| Crystal | Space group | Case | Functional | Volume [A^3/atom] |
|---|---|---|---|---|
| ZrMo2N4 | #29 | spin-paired calculation | r²SCAN | 11.4 |
| GaNbO2 | P21 | no spin | r²SCAN | 13.7 |